Calculated properties

| Crystal | Space group | Method | Lattice parameter a [Å] | Lattice constant c [Å] | Density [g/cm3] | Mean nearest-neighbour (NN) spacing [Å] |
|---|---|---|---|---|---|---|
| Ta2CoNiSi2 | #166 | r2SCAN meta-GGA | 3.833 | 21.53 | 9.740 | 2.405 |